Computed values

V_O near the a-HfO<sub>2</sub>/1L-WSe<sub>2</sub> interface, 3.5 Å into the amorphous HfO2 from interface 2, at a site bonded to 4 Hf
functional: HISS
remark: one site in one model; a metastable level in HSE06; not converged with the cell's size; the same calculation in HSE06 missed its lab check
CTL (+1/0) referenced to the VBM of single-layer WSe<sub>2</sub>: 1.81 eV